| Formula | Symmetry | Case | Theory | Atomic volume [Å³/atom] |
|---|---|---|---|---|
| CGeSi | Imma, orthorhombic | - | RPBE | 15.6 |
| C2MoZr | P4/mmm, tetragonal | - | WC | 11.3 |
| CdMgO6Sn4 | P3m1, trigonal | - | DFT-PBE | 18.8 |
| MoSeTe | P-6m2 | -3% biaxial strain in the (0001) plane | r²SCAN+D3(BJ) | 21.8 |